Calculated properties

## Co-Ni-Al compound Co5Ni2Al7 (space group C2/m), neutral Ni on the Al site (next to 6 Al, 6 Co and 2 Ni), 28-atom simulation cell, with respect to the elemental phases
DFT-PBEsol results
ΔEf: 1.3 eV